Calculated properties

According to r2SCAN+rVV10, a V_Ni⁰ center (next to 4 Ga and 8 Ni) in Ni5Cu2Ga in I4/mmm (pure-element reservoirs, 32-atom supercell) (remark: doubtful: it includes the strain energy of another functional's geometry) has an E_f of 1.47 eV.
At the r2SCAN level, an Al_Ni⁰ center (site 2 of 3) in RhCo2Ni3Al6 in Amm2 (pure-element reservoirs, 24-atom supercell) (remark: doubtful: the cells may be in different spin or electronic states, so their differences needn't come from the stated change) shows an E_f of 1.55 eV.
According to PBEsol, a Pd_Bi⁰ center in CaPd3Bi in Imma (pure-element reservoirs, 30-atom supercell) has an E_f of 0.65 eV.
At the HSE06 level, a Ga_Al⁰ center in Ti3Ir2CuGaAl2 in Amm2 (pure-element reservoirs, 27-atom supercell) (remark: doubtful: it includes the strain energy of another functional's geometry) shows an E_f of 0.11 eV.
At the HSE06 level, a C_i⁰ center in Sc2HfN3 in P-3m1 (pure-element reservoirs, 24-atom supercell) (remark: doubtful: it includes the strain energy of another functional's geometry) shows an E_f of 5.26 eV.
According to r2SCAN, a neutral Ag vacancy in AgGeAsO5 in C2/c (32-atom cell, from the pure elements) has an E_f of 0.93 eV.
According to r2SCAN, a neutral Mg vacancy (site 1 of 3) in Mg6VFeO8 in P4/mmm (32-atom cell, from the pure elements) (remark: doubtful: the run may have ended in a false, metastable or unconverged electronic or spin state) has an E_f of 2.40 eV.
According to r2SCAN-L, a v_Mg⁰ center (site 3 of 3) in CaMg6VO8 in P4/mmm (pure-element reservoirs, 32-atom supercell) (remark: doubtful: it includes the strain energy of another functional's geometry) has an E_f of 2.72 eV.
According to revTPSS, a V_Cs⁰ center in CsPS3 in Immm (pure-element reservoirs, 40-atom supercell) (remark: doubtful: it includes the strain energy of another functional's geometry) has an E_f of 4.16 eV.
According to HSE06, a Ga_Ni⁰ center (next to 6 Ga, 1 Ge and 6 Ni) in Ni4Ga3Ge in R3 (pure-element reservoirs, 32-atom supercell) (remark: doubtful: it includes the strain energy of another functional's geometry) has an E_f of 2.16 eV.
At the PBEsol level, a V_B⁰ center (next to 2 B, 1 Co and 7 Fe) in Fe5Co3B4 in Cm (pure-element reservoirs, 36-atom supercell) shows an E_f of 1.67 eV.
At the PET-MAD-S 1.6 (machine-learned potential) level, a neutral Hf-on-Mo antisite in Hf4MoPd3 in P4/mmm (32-atom cell, from the pure elements) shows an E_f of 0.83 eV.
At the PET-OMat-S (machine-learned potential) level, a V_Te⁰ center (site 2 of 4) in Pb2SnSeTe2 in P1 (pure-element reservoirs, 24-atom supercell) shows an E_f of 1.96 eV.
According to LDA, a Bi_In⁰ center (site 3 of 3) in BiIn3Sb2Te9 in P1 (pure-element reservoirs, 30-atom supercell) (remark: doubtful: it includes the strain energy of another functional's geometry) has an E_f of 0.09 eV.
According to MACE-MPA-0 (machine-learned potential), a neutral Ge vacancy (9-fold site) in Ti5Ge3 in Fmmm (32-atom cell, Ti-rich) has an E_f of 1.14 eV.
At the HSE06 level, a neutral Au vacancy in Ni2AuSn2 in P3m1 (30-atom cell, from the pure elements) (remark: doubtful: it includes the strain energy of another functional's geometry) shows an E_f of 1.05 eV.
At the r2SCAN level, a v_Pd⁰ center (site 5 of 5) in VCrPd14 in P4/mmm (pure-element reservoirs, 32-atom supercell) shows an E_f of 1.43 eV.
According to r2SCAN-L, a Sc_Cr⁰ center in ScWCr4 in F-43m (pure-element reservoirs, 24-atom supercell) (remark: doubtful: it includes the strain energy of another functional's geometry) has an E_f of 1.78 eV.
At the HSE06 level, a V_In⁰ center in Ca9In4N in P-1 (pure-element reservoirs, 28-atom supercell) (remark: doubtful: it includes the strain energy of another functional's geometry) shows an E_f of 1.27 eV.
At the r2SCAN level, a V_Mo⁰ center (site 1 of 2) in HfNbMo2N4 in P3m1 (pure-element reservoirs, 32-atom supercell) shows an E_f of -0.94 eV.
According to r2SCAN, a V_Sc⁰ center in ScCrS3 in R-3 (pure-element reservoirs, 30-atom supercell) has an E_f of 7.48 eV.
At the PET-OMat-S (machine-learned potential) level, a Sn_Te⁰ center (next to 2 Hg, 1 Pb and 3 Sn) in Pb2Sn3HgTe6 in P-1 (pure-element reservoirs, 36-atom supercell) shows an E_f of 0.69 eV.
At the PET-OMAD-S (machine-learned potential) level, a neutral Pd-on-Ir antisite in Ti3Ir2Pd in P4/mmm (24-atom cell, from the pure elements) shows an E_f of 0.64 eV.
According to rVV10, a V_S⁰ center (site 1 of 8) in WMo2SnS8 in P3m1 (pure-element reservoirs, 36-atom supercell) (remark: doubtful: the cells may differ in a second way, such as a distortion that only some of them made, so their differences needn't come from the stated change) has an E_f of -1.19 eV.
According to PET-MAD-S 1.6 (machine-learned potential), a Si_Ge⁰ center (site 4 of 7) in Ge7Si4C in Cm (pure-element reservoirs, 36-atom supercell) has an E_f of -0.29 eV.
According to TM, a V_Ag⁰ center in Ca3Pd7Ag2 in C2/m (pure-element reservoirs, 36-atom supercell) (remark: doubtful: it includes the strain energy of another functional's geometry) has an E_f of 1.18 eV.
At the r2SCAN level, a H_i⁰ center in SrMg2Rh2 in I4/mmm (pure-element reservoirs, 25-atom supercell) shows an E_f of -0.56 eV.
According to optB88-vdW, a Ru_Mo⁰ center (site 2 of 2) in NbMo2RuN4 in P3m1 (pure-element reservoirs, 32-atom supercell) (remark: doubtful: it includes the strain energy of another functional's geometry) has an E_f of 1.92 eV.
At the r2SCAN level, a V_Mg⁰ center (next to 2 Bi, 4 Mg and 6 Sn) in Mg6Sn5Bi in C2/m (pure-element reservoirs, 24-atom supercell) (remark: doubtful) shows an E_f of 0.21 eV.
At the HSE06 level, a neutral Ti vacancy (6-fold site) in Ti7Al6 in R-3m (52-atom cell, Al-rich) (remark: doubtful: it includes the strain energy of another functional's geometry) shows an E_f of 0.80 eV.
According to PBEsol, a Sn_Si⁰ center (next to 2 C and 2 Ge) in ordered Sn0.5Si3.5Ge3C in Imm2 (pure-element reservoirs, 32-atom supercell) has an E_f of -0.64 eV.
According to r2SCAN-L, a H_i⁰ center in MgZr2In in I4/mmm (pure-element reservoirs, 32-atom supercell) (remark: doubtful: it includes the strain energy of another functional's geometry) has an E_f of -0.63 eV.